DFT results

Ga6CoBa [P4/mmm], at 15 GPa by hybrid DFT (HSE06) -> density of states within about 0.2 eV of the Fermi level 0.256 states/eV per atom
hexagonal ditungsten trinitride, at 3 GPa by HSE06+D3(BJ) -> density of states within about 0.2 eV of the Fermi level 0.268 states/eV per atom